Relaxed structures from a DFT study of an O vacancy near the interface of amorphous La2O3 on amorphous HfO2

They can include metastable forms and reference structures, such as a clean host or a free molecule. Learned potentials proposed many of the starting structures, and made any amorphous part.

A periodic cell (Hf80La72O267), relaxed in HSE06:
419
Lattice="11 11 0 -11 11 0 0 0 24.8596" pbc="T T T"
La -9.008 9.168 0.116
La 1.976 9.165 0.099
La 1.199 4.673 0.296
O 4.432 6.155 0.296
La 1.223 15.672 0.323
O 4.442 17.158 0.296
Hf -1.32 7.11 0.351
O -2.711 13.178 0.41
O 8.293 13.174 0.365
Hf -1.319 18.122 0.362
O 0.59 7.379 0.872
La -3.406 10.528 0.924
La 7.589 10.532 0.902
O -10.252 10.843 0.881
O 0.745 10.842 0.889
O 0.588 18.396 0.884
La -6.609 12.928 1.11
La 4.398 12.937 1.103
O 0.329 3.01 1.497
La -3.388 4.346 1.474
O -2.143 8.503 1.454
O 0.332 14.018 1.507
La -3.403 15.379 1.495
O -2.148 19.518 1.456
O -5.085 8.587 1.566
O 5.908 8.595 1.562
O -1.472 5.609 1.708
O -1.484 16.628 1.726
O -8.094 8.553 2.067
O 2.895 8.563 2.056
O -4.964 11.592 2.292
O 6.035 11.599 2.271
O -7.197 14.766 2.389
O 3.768 14.773 2.376
La 4.036 5.963 2.838
La 4.044 16.965 2.837
O -4.609 5.707 3.046
La -10.209 11.784 2.98
La 0.797 11.78 2.989
O -7.721 11.82 3.132
O 3.282 11.822 3.147
O -4.618 16.729 3.059
La -6.42 9.769 3.229
La 4.572 9.771 3.22
La 0.811 7.953 3.325
La 0.818 18.955 3.339
La -3.287 7.692 3.425
O -1.47 11.191 3.439
La -3.288 18.709 3.429
O -2.83 3.48 3.547
O 9.533 11.189 3.451
O -2.832 14.509 3.562
La -0.353 4.258 3.681
O 1.597 5.861 3.717
La -0.356 15.265 3.69
O 1.597 16.859 3.721
La 7.595 12.247 4.007
La -3.396 12.275 4
O 1.025 2.58 4.528
O -1.25 7.854 4.464
O -4.41 9.351 4.506
O 6.593 9.378 4.503
O -9.882 10.005 4.47
O 1.114 9.998 4.468
O 1.021 13.58 4.531
La -7.497 13.744 4.543
La 3.5 13.751 4.542
O -1.25 18.859 4.469
O 4.279 4.945 5.028
O -7.137 8.232 5.025
O 3.868 8.234 5.019
O 4.289 15.947 5.018
La -4.401 4.529 5.249
O -5.195 13.283 5.263
O 5.805 13.282 5.266
La -4.415 15.54 5.274
La -1.113 10.07 5.677
La 9.895 10.074 5.683
O -3.666 6.652 5.809
O -3.667 17.665 5.817
O -0.906 4.375 5.855
O -0.899 15.379 5.866
La -8.331 10.434 6.226
La 2.667 10.441 6.222
O -2.565 11.859 6.169
O 8.44 11.86 6.179
La 2.622 6.393 6.334
La 2.623 17.39 6.336
O 0.69 7.618 6.534
La -5.308 8.242 6.537
La 5.69 8.256 6.537
O 0.694 18.622 6.531
La -1.383 6.555 6.619
La -1.382 17.561 6.622
O -8.131 12.934 6.74
O 2.868 12.934 6.737
La 0.553 2.634 6.899
La 0.555 13.636 6.904
O -5.922 10.464 7.121
O 5.075 10.472 7.122
O -10.404 10.853 7.161
O 0.59 10.856 7.154
La -4.438 12.24 7.398
La 6.567 12.241 7.407
O 1.712 4.534 7.648
O 1.716 15.535 7.649
O -1.859 8.814 7.655
O -1.854 19.815 7.661
O -7.946 8.722 7.846
O 3.05 8.727 7.841
O 4.318 5.852 7.893
O 4.322 16.849 7.892
O -4.533 14.537 7.963
O 6.466 14.525 7.992
La -7.082 14.513 8.282
La 3.922 14.509 8.284
La 0.645 8.856 8.53
La 0.648 19.853 8.535
O -1.38 5.939 8.903
O -1.377 16.946 8.906
O -5.085 8.166 9.089
O 5.912 8.174 9.087
O 0.492 2.377 9.306
O 0.498 13.382 9.312
La -6.649 9.985 9.365
La 4.346 9.992 9.365
O -3.57 11.282 9.508
O 7.434 11.277 9.514
La -3.277 4.806 9.584
O -6.545 12.375 9.572
O 4.455 12.377 9.579
La -3.276 15.806 9.573
La -2.95 9.005 9.667
La 8.052 8.998 9.671
La 0.572 4.926 9.89
La 0.576 15.929 9.896
La 3.958 6.666 9.959
O 1.688 7.102 10.005
O -8.908 10.33 10.019
O 2.085 10.338 10.016
La 3.961 17.658 9.961
O 1.692 18.1 10.008
La -1.291 12.025 10.196
La 9.709 12.019 10.2
O 2.874 4.053 10.36
O -0.761 9.648 10.367
O 2.887 15.07 10.36
O -0.757 20.648 10.371
O -1.874 3.372 10.566
O -1.882 14.37 10.56
La -8.871 12.445 10.692
La 2.126 12.447 10.706
O -5.122 15.099 11.114
O 5.89 15.093 11.135
La -4.889 12.797 11.299
La 6.115 12.795 11.305
O 3.914 8.605 11.547
O -7.082 8.596 11.552
O -3.16 16.941 11.747
O -3.147 5.936 11.762
La 1.305 8.859 11.754
La 1.314 19.852 11.758
O -2.663 12.193 12.128
O 8.341 12.189 12.133
O 0.083 1.362 12.204
O 0.077 12.363 12.196
O 4.41 5.918 12.308
O -3.366 9.541 12.312
O 7.648 9.534 12.321
O 4.428 16.917 12.314
O 0.907 4.674 12.395
O -0.229 7.142 12.37
O -7.179 12.684 12.374
O 3.83 12.687 12.377
O 0.916 15.667 12.397
O -0.222 18.134 12.367
La 3.128 3.959 12.737
La 3.142 14.964 12.738
Hf -4.64 5.152 12.823
Hf -4.654 16.154 12.806
La -1.4 3.249 12.882
La -1.408 14.243 12.883
La -2.344 7.686 13.109
La -2.34 18.668 13.107
O -8.981 10.717 13.219
O 2.017 10.721 13.216
Hf -6.764 7.716 13.312
Hf 4.228 7.723 13.308
O -3.821 14.322 13.34
O 7.196 14.322 13.359
O 2.226 7.48 13.538
O 2.234 18.471 13.545
Hf -2.972 10.979 13.611
Hf 8.028 10.974 13.616
O -5 11.779 13.576
O 6.012 11.779 13.586
O -4.772 7.196 13.679
O 6.216 7.189 13.665
Hf 0.725 6.181 13.797
Hf 0.728 17.174 13.801
Hf -7.154 11.385 13.992
Hf 3.84 11.387 13.992
Hf 0.392 0.579 14.116
O -1.163 9.889 14.084
O 9.852 9.885 14.118
Hf 0.379 11.575 14.117
O -6.606 9.451 14.41
O 4.399 9.458 14.412
O -1.432 1.516 14.537
O -1.426 12.522 14.541
O -5.808 15.377 14.46
O 5.2 15.373 14.467
O 1.32 2.273 14.615
O 1.335 13.256 14.618
O -0.42 4.584 14.72
O -0.413 15.571 14.715
O -3.098 16.859 14.846
O 2.367 5.031 14.859
O -3.098 5.86 14.863
Hf -4.732 13.458 14.943
O 2.378 16.023 14.863
O -0.677 7.27 15.041
Hf 6.28 13.458 14.958
O -0.685 18.246 15.028
O -6.806 12.985 15.083
O 4.199 12.979 15.091
O -6.555 7.063 15.468
O 4.418 7.074 15.45
O 7.662 8.943 15.457
O -3.335 8.963 15.452
O -3.532 11.77 15.64
Hf -4.459 7.131 15.749
Hf 6.525 7.115 15.734
O 7.479 11.746 15.658
O -8.293 10.873 15.908
O 2.729 10.875 15.917
Hf 1.123 14.695 15.943
Hf 1.115 3.703 15.955
O -2.922 14.306 16.029
O -2.956 3.278 16.063
Hf 4.099 4.917 16.091
Hf -1.259 8.984 16.061
O 0.014 10.894 16.137
Hf 4.112 15.893 16.109
Hf -1.276 19.935 16.065
Hf -1.583 5.508 16.155
O 10.975 11.003 16.182
Hf -1.606 16.45 16.153
Hf -7.063 9.1 16.403
Hf 3.936 9.11 16.407
O -5.901 11.008 16.487
O 5.121 11.012 16.518
Hf 9.267 12.44 16.653
Hf -1.782 12.507 16.69
O 2.91 3.431 16.843
O 0.416 5.649 16.894
O -5.519 14.001 16.88
O 5.449 14.032 16.874
O 2.903 14.433 16.856
O 0.4 16.654 16.897
Hf 6.83 10.239 17.037
Hf -4.182 10.27 17.027
O -2.263 7.229 17.086
O -5.098 16.614 17.142
O -2.257 18.189 17.084
O -0.306 2.875 17.163
O -5.078 5.582 17.195
O 2.213 8.373 17.197
O -5.256 8.456 17.206
O 5.743 8.45 17.194
Hf -7.229 12.528 17.168
Hf 3.762 12.525 17.167
O -0.311 13.905 17.152
O 2.214 19.367 17.175
O 8.826 10.438 17.439
O -2.193 10.488 17.423
O 3.35 6.03 17.643
Hf -9.557 10.344 17.555
Hf 1.439 10.342 17.562
O 3.34 17.034 17.637
O -0.154 19.945 17.749
O -0.173 8.971 17.789
Hf -3.835 14.555 17.853
Hf 7.118 14.656 17.856
O -2.251 4.902 18.026
O 1.831 12.383 18.022
O -2.265 15.864 18.045
O -9.142 12.367 18.051
O 7.916 12.817 18.21
Hf 1.447 6.577 18.313
O -7.52 10.284 18.263
O 3.469 10.309 18.271
Hf 1.431 17.6 18.296
Hf 4.873 6.201 18.949
O 1.437 4.488 19.009
Hf -6.167 6.242 18.965
O -4.744 10.298 18.995
O 6.246 10.283 18.993
O -1.052 12.119 19.035
O 1.412 15.491 19.016
O -6.387 12.657 19.148
O 4.616 12.678 19.143
O -0.88 1.034 19.158
Hf 0.575 2.614 19.167
Hf -2.107 6.536 19.181
O 8.475 8.494 19.249
Hf 0.565 13.634 19.158
Hf -2.104 17.513 19.177
O -2.527 8.521 19.254
Hf -1.184 10.046 19.314
Hf 9.853 9.997 19.337
O -4.15 6.517 19.627
O -0.135 6.925 19.649
O -10.068 10.289 19.577
O 0.856 10.447 19.585
O -4.132 17.488 19.631
O -0.137 17.942 19.658
O 4.492 4.513 19.837
O -3.923 14.186 19.801
O 4.456 15.549 19.839
Hf -6.534 10.757 19.934
Hf 4.469 10.778 19.936
O 7.032 14.409 19.864
O 2.713 6.613 20.093
O -6.22 7.927 20.088
O 4.796 7.881 20.077
O 2.719 17.625 20.087
Hf -4.319 8.608 20.17
Hf 6.681 8.601 20.164
O -1.057 3.289 20.313
Hf 8.445 12.843 20.355
O -1.018 14.272 20.384
Hf -2.505 12.832 20.493
O 1.726 2.599 20.846
Hf 2.447 4.656 20.822
O 8.481 10.736 20.805
O -2.479 10.761 20.848
O 1.727 13.597 20.835
Hf -5.733 13.785 20.807
Hf 5.268 13.831 20.785
Hf 2.439 15.661 20.824
O 3.127 9.61 21.086
O -0.647 9.088 21.23
O -7.843 9.631 21.157
O -1.924 5.854 21.293
O -1.921 16.846 21.308
O -0.65 20.102 21.261
O -5.261 9.942 21.41
O 5.706 9.917 21.406
O 0.661 5.186 21.513
Hf -9.766 9.933 21.484
Hf 1.217 9.94 21.46
O 0.661 16.201 21.528
O -6.865 12.041 21.648
O 6.707 12.668 21.645
O 4.118 12.029 21.655
O -4.294 12.661 21.735
Hf 3.613 7.636 21.83
O -3.419 7.935 21.815
O 7.57 7.933 21.815
Hf -0.163 7.004 21.93
Hf -7.383 7.635 21.851
Hf -0.173 18.012 21.94
O -7.252 14.481 22.03
O 3.739 14.484 22.026
Hf -0.884 4.025 22.269
Hf -0.865 15.046 22.32
O -4.857 15.231 22.284
O 6.124 15.228 22.312
O -1.907 2.183 22.413
O 1.549 8.112 22.421
O 1.548 19.11 22.44
Hf -3.633 5.932 22.503
Hf 8.585 9.55 22.547
O -1.896 13.189 22.469
Hf -3.629 16.937 22.52
O 3.011 5.827 22.578
Hf -2.401 9.539 22.571
O 3.011 16.828 22.584
O -5.607 6.68 22.694
O 5.391 6.674 22.701
O -9.897 11.428 22.696
O 1.104 11.414 22.699
Hf -8.514 13.006 22.822
Hf 2.491 12.998 22.816
Hf -5.974 10.717 23.131
Hf 5.011 10.711 23.127
O 0.647 3.107 23.372
O -2.597 4.383 23.417
O -1.252 8.075 23.382
O 0.658 14.104 23.39
O -1.288 19.055 23.378
Hf 7.268 13.561 23.496
O -2.595 15.39 23.451
Hf 4.52 4.767 23.608
O 4.109 8.821 23.638
Hf -3.744 13.568 23.555
Hf 4.521 15.758 23.619
O -0.379 5.729 23.663
O -6.871 8.823 23.652
O -0.364 16.732 23.687
O -4.281 9.434 23.835
O 6.701 9.435 23.83
O -1.911 10.726 23.999
O 9.09 10.715 23.985
O -7.609 11.584 24.121
O 3.388 11.582 24.131
O 6.073 11.979 24.21
O -4.934 11.968 24.26
O 3.082 3.39 24.376
O -3.563 6.619 24.446
O 3.088 14.385 24.376
O -3.579 17.622 24.466
La -0.515 1.418 24.58
Hf -5.3 7.739 24.648
Hf 5.684 7.741 24.647
La -0.513 12.422 24.609
O -5.132 14.632 24.776
O 5.872 14.623 24.78

A periodic cell (Hf80La72O267, charge -1, net moment 1 μB), relaxed in HSE06:
419
Lattice="11 11 0 -11 11 0 0 0 24.8596" pbc="T T T"
La -9 9.179 0.109
La 1.97 9.154 0.099
La 1.2 4.674 0.282
O 4.428 6.153 0.299
Hf -1.325 7.108 0.344
La 1.226 15.672 0.33
O 4.446 17.163 0.292
O -2.711 13.179 0.425
O 8.286 13.167 0.366
Hf -1.318 18.131 0.362
O 0.59 7.363 0.873
La -3.405 10.526 0.911
La 7.581 10.536 0.896
O -10.248 10.849 0.881
O 0.74 10.829 0.896
O 0.587 18.415 0.883
La -6.609 12.928 1.106
La 4.394 12.938 1.095
O 0.321 3.017 1.496
La -3.388 4.338 1.471
O -2.136 8.507 1.453
O 0.335 14.017 1.514
La -3.401 15.389 1.494
O -2.149 19.525 1.46
O -5.08 8.583 1.564
O 5.906 8.594 1.571
O -1.491 5.621 1.722
O -1.479 16.637 1.728
O -8.092 8.558 2.065
O 2.893 8.557 2.058
O -4.964 11.587 2.293
O 6.028 11.601 2.27
O -7.203 14.766 2.39
O 3.759 14.774 2.373
La 4.032 5.964 2.838
La 4.043 16.965 2.83
O -4.612 5.7 3.044
La -10.212 11.784 2.981
La 0.797 11.78 2.99
O -7.722 11.819 3.135
O -4.621 16.733 3.059
La -6.416 9.769 3.226
La 4.568 9.77 3.22
O 3.278 11.819 3.154
La 0.801 7.952 3.319
La 0.814 18.958 3.33
La -3.286 7.685 3.414
La 7.711 7.713 3.43
O -1.468 11.196 3.447
O -2.834 3.473 3.546
O 9.535 11.191 3.461
O -2.833 14.516 3.563
La -0.356 4.26 3.677
O 1.593 5.865 3.726
La -0.356 15.265 3.691
O 1.592 16.859 3.705
La 7.588 12.239 4.011
La -3.398 12.281 3.992
O 1.022 2.581 4.527
O -1.255 7.854 4.464
O -4.408 9.343 4.503
O 6.596 9.387 4.504
O -9.886 10.004 4.471
O 1.11 9.994 4.466
O 1.02 13.581 4.535
La -7.5 13.745 4.543
La 3.497 13.753 4.542
O -1.25 18.859 4.471
O 4.277 4.945 5.029
O -7.137 8.236 5.027
O 3.874 8.233 5.018
O 4.286 15.95 5.015
La -4.404 4.525 5.247
O -5.198 13.284 5.258
O 5.801 13.28 5.265
La -4.419 15.543 5.277
La -1.122 10.07 5.673
La 9.894 10.072 5.687
O -3.669 6.647 5.806
O -3.669 17.669 5.817
O -0.912 4.373 5.852
O -0.9 15.379 5.868
La -8.333 10.434 6.224
La 2.662 10.448 6.219
O -2.579 11.856 6.165
O 8.437 11.857 6.183
La 2.618 6.398 6.335
La 2.626 17.392 6.344
O 0.682 7.614 6.539
La -5.303 8.245 6.533
La 5.689 8.26 6.539
O 0.692 18.615 6.538
La -1.389 6.552 6.621
La -1.383 17.558 6.627
O -8.133 12.934 6.74
O 2.867 12.931 6.736
La 0.551 2.638 6.901
La 0.557 13.639 6.91
O -5.926 10.465 7.119
O 5.072 10.475 7.122
O 0.58 10.861 7.15
O -10.407 10.851 7.164
La -4.447 12.245 7.395
La 6.565 12.24 7.414
O 1.713 4.534 7.641
O 1.719 15.532 7.647
O -1.872 8.813 7.651
O -1.858 19.809 7.668
O -7.955 8.728 7.844
O 3.039 8.742 7.832
O 4.314 5.859 7.893
O 4.32 16.849 7.897
O -4.535 14.546 7.954
O 6.455 14.523 7.989
La -7.086 14.518 8.283
La 3.917 14.505 8.292
La 0.635 8.862 8.527
La 0.645 19.851 8.541
O -1.379 5.922 8.897
O -1.373 16.935 8.909
O -5.093 8.172 9.081
O 5.904 8.181 9.084
O 0.49 2.381 9.308
O 0.507 13.385 9.321
La -6.659 9.984 9.367
La 4.335 9.995 9.366
O -3.573 11.299 9.507
O 7.441 11.27 9.515
La -3.283 4.799 9.586
O -6.549 12.376 9.573
O 4.459 12.374 9.583
La -3.272 15.799 9.581
La -2.968 9.02 9.668
La 8.047 8.99 9.683
La 0.572 4.933 9.897
La 0.579 15.926 9.915
La 3.962 6.664 9.968
O 1.691 7.104 9.995
O -8.914 10.33 10.024
O 2.073 10.34 10.015
La 3.965 17.652 9.972
O 1.695 18.099 10.009
La -1.291 12.03 10.201
La 9.708 12.011 10.204
O 2.879 4.068 10.356
O -0.776 9.637 10.363
O 2.899 15.096 10.362
O -0.762 20.638 10.375
O -1.893 3.355 10.567
O -1.882 14.368 10.581
La -8.875 12.446 10.695
La 2.122 12.437 10.738
O -5.122 15.097 11.116
O 5.897 15.086 11.152
La -4.887 12.793 11.307
La 6.121 12.796 11.319
O 3.907 8.6 11.548
O -7.084 8.593 11.556
O -3.16 5.952 11.732
La 1.299 8.847 11.749
O -3.186 16.973 11.725
La 1.321 19.844 11.767
O -2.663 12.185 12.146
O 8.348 12.178 12.142
O 0.087 1.356 12.207
O 0.066 12.353 12.175
O 4.409 5.921 12.311
O -0.228 7.112 12.34
O -3.424 9.544 12.287
O 7.651 9.533 12.329
O 4.452 16.922 12.317
O 0.904 4.651 12.39
O -7.188 12.689 12.373
O 3.843 12.702 12.378
O 0.927 15.654 12.403
O -0.216 18.12 12.367
La 3.129 3.96 12.741
La 3.169 14.974 12.74
Hf -4.617 5.161 12.842
Hf -4.656 16.16 12.805
La -1.395 3.234 12.883
La -1.398 14.211 12.914
La -2.343 7.699 13.072
La -2.335 18.665 13.112
O -8.981 10.71 13.222
O 2.036 10.734 13.173
Hf -6.75 7.717 13.321
Hf 4.219 7.726 13.32
O -3.815 14.33 13.34
O 7.202 14.313 13.366
O 2.213 7.473 13.533
O 2.245 18.456 13.545
Hf -2.986 10.952 13.614
Hf 8.032 10.969 13.63
O -5.015 11.785 13.573
O 6.016 11.774 13.598
O -4.759 7.208 13.682
O 6.211 7.197 13.665
Hf 0.712 6.168 13.79
Hf 0.733 17.163 13.807
O -1.195 9.864 13.965
Hf -7.155 11.385 13.992
Hf 3.838 11.393 14.001
Hf 0.398 0.577 14.127
O 9.857 9.881 14.126
Hf 0.372 11.528 14.1
O -6.605 9.454 14.41
O 4.397 9.462 14.418
O -1.421 1.514 14.548
O -5.815 15.379 14.453
O 5.207 15.382 14.47
O 1.328 2.268 14.623
O -1.403 12.49 14.59
O 1.319 13.222 14.627
O -0.417 4.559 14.713
O -0.41 15.564 14.718
O -3.105 5.825 14.805
O -3.096 16.876 14.846
O 2.358 5.033 14.857
Hf -4.734 13.464 14.941
O 2.38 16.013 14.864
O -0.696 7.239 15.002
Hf 6.278 13.456 14.965
O -0.679 18.242 15.025
O -6.801 12.981 15.085
O 4.204 13.003 15.08
O 4.414 7.068 15.448
O -3.322 8.985 15.42
O -6.534 7.069 15.475
O 7.664 8.949 15.459
O -3.55 11.802 15.644
Hf 6.514 7.126 15.732
O 7.494 11.765 15.667
Hf -4.411 7.133 15.754
O 0.137 10.589 15.95
O -8.281 10.875 15.909
O 2.769 10.918 15.908
Hf 1.131 14.672 15.936
Hf 1.12 3.706 15.962
Hf -1.215 8.951 16.019
O -2.922 14.355 16.028
O -2.927 3.324 16.073
Hf 4.095 4.926 16.091
Hf -1.627 5.428 16.142
Hf 4.123 15.898 16.114
Hf -1.274 19.922 16.069
O 10.985 11.001 16.188
Hf -1.612 16.43 16.16
Hf -7.04 9.098 16.406
Hf 3.921 9.151 16.425
O -5.885 10.995 16.493
O 5.144 11.045 16.524
Hf 9.282 12.434 16.671
O 2.915 3.426 16.836
Hf -1.82 12.555 16.752
O 0.378 5.651 16.892
O -5.522 14.007 16.875
O 5.458 14.036 16.873
O 2.91 14.441 16.86
O 0.4 16.659 16.894
O -2.363 7.164 17.027
Hf 6.833 10.249 17.046
Hf -4.151 10.272 17.018
O -5.108 16.623 17.142
O -2.249 18.183 17.088
O -0.305 2.879 17.161
O -5.068 5.58 17.203
O 2.242 8.34 17.211
O -5.228 8.46 17.207
O 5.736 8.466 17.189
Hf -7.222 12.525 17.165
Hf 3.744 12.52 17.164
O -0.326 13.939 17.151
O 2.227 19.371 17.17
O -2.129 10.51 17.346
O 8.833 10.431 17.437
O 3.323 6.01 17.644
Hf -9.545 10.339 17.553
Hf 1.398 10.314 17.569
O 3.347 17.041 17.64
O -0.158 8.786 17.767
O -0.145 19.938 17.751
Hf -3.854 14.574 17.862
Hf 7.116 14.662 17.87
O -9.134 12.366 18.047
O 1.794 12.402 17.987
O -2.241 4.885 18.055
O -2.27 15.865 18.063
O 7.904 12.815 18.207
Hf 1.41 6.63 18.28
O -7.511 10.284 18.264
O 3.476 10.332 18.274
Hf 1.43 17.599 18.29
Hf 4.843 6.216 18.946
O 1.428 4.476 19.004
Hf -6.155 6.253 18.964
O -4.725 10.322 18.984
O 6.244 10.289 18.999
O -1.114 12.204 19.023
O 1.41 15.502 19.019
O -0.887 1.034 19.118
O -6.383 12.661 19.147
Hf 0.584 2.615 19.165
Hf -2.104 6.563 19.15
O -2.52 8.547 19.192
Hf -1.098 10.067 19.224
O 4.603 12.683 19.152
Hf 0.557 13.638 19.153
Hf -2.109 17.52 19.181
O 8.471 8.502 19.25
Hf 9.857 10 19.331
O -4.135 6.528 19.632
O -10.067 10.3 19.576
O 0.948 10.403 19.612
O -4.144 17.498 19.624
O -0.139 6.894 19.673
O -0.138 17.944 19.661
O 4.503 4.519 19.834
O -3.917 14.16 19.801
O 4.465 15.561 19.842
Hf -6.521 10.76 19.93
Hf 4.458 10.781 19.944
O 7.032 14.41 19.871
O 2.713 6.617 20.082
O -6.201 7.944 20.078
O 4.783 7.9 20.076
Hf -4.289 8.628 20.148
O 2.728 17.636 20.088
Hf 6.673 8.604 20.162
O -1.05 3.269 20.322
Hf 8.444 12.844 20.351
O -1.007 14.285 20.418
Hf -2.489 12.826 20.532
O 1.732 2.589 20.844
Hf 2.442 4.658 20.803
O 8.496 10.748 20.804
O -2.431 10.776 20.844
O 1.73 13.603 20.829
Hf -5.73 13.785 20.808
Hf 5.261 13.833 20.785
Hf 2.44 15.67 20.822
O -0.641 9.061 21.22
O -7.836 9.635 21.152
O 3.142 9.629 21.151
O -1.926 5.844 21.292
O -1.922 16.854 21.315
O -0.647 20.106 21.26
O 5.72 9.927 21.411
O -5.242 9.954 21.4
O 0.668 5.173 21.525
Hf -9.761 9.935 21.481
Hf 1.198 9.937 21.485
O 0.668 16.211 21.54
O -6.862 12.043 21.643
O 6.708 12.674 21.643
O 4.122 12.043 21.664
Hf -7.373 7.643 21.84
Hf 3.605 7.639 21.83
O -3.402 7.948 21.802
O 7.569 7.937 21.813
O -4.3 12.663 21.759
Hf -0.166 7 21.917
Hf -0.171 18.02 21.939
O -7.253 14.484 22.023
O 3.734 14.493 22.025
Hf -0.89 4.025 22.27
Hf -0.862 15.058 22.337
O -4.854 15.237 22.286
O 6.121 15.232 22.313
O -1.911 2.182 22.42
O 1.555 8.092 22.425
O 1.552 19.116 22.438
Hf -3.629 5.936 22.491
Hf -2.366 9.544 22.538
Hf 8.581 9.554 22.542
O -1.895 13.196 22.499
Hf -3.629 16.944 22.528
O 3.014 5.824 22.574
O 3.02 16.838 22.582
O -5.599 6.69 22.686
O 5.393 6.679 22.707
O -9.894 11.424 22.7
O 1.087 11.439 22.707
Hf -8.511 13.007 22.816
Hf 2.486 13 22.811
Hf -5.959 10.721 23.124
Hf 4.996 10.702 23.126
O 0.646 3.1 23.372
O -2.606 4.382 23.419
O -1.233 8.079 23.384
O 0.658 14.115 23.401
O -1.293 19.06 23.376
Hf 7.262 13.561 23.492
O -2.598 15.399 23.465
Hf 4.518 4.771 23.6
O -6.867 8.831 23.645
Hf -3.746 13.572 23.569
Hf 4.52 15.764 23.614
O -0.39 5.718 23.67
O 4.108 8.816 23.657
O -0.36 16.743 23.697
O -4.285 9.438 23.832
O 6.697 9.433 23.835
O -1.91 10.728 23.988
O 9.089 10.713 23.985
O -7.602 11.585 24.117
O 3.377 11.582 24.135
O 6.063 11.975 24.205
O -4.933 11.971 24.273
O 3.084 3.389 24.372
O -3.555 6.628 24.436
O 3.088 14.389 24.375
O -3.578 17.628 24.474
La -0.519 1.419 24.578
Hf -5.294 7.745 24.637
La -0.511 12.418 24.607
Hf 5.68 7.74 24.654
O -5.134 14.637 24.782
O 5.868 14.621 24.782
